Calculated properties

Calculations on LaPdSn (space group P-6m2, No. 187) with MACE-MPA-0 (machine-learned potential) yield a K0 of 66 GPa.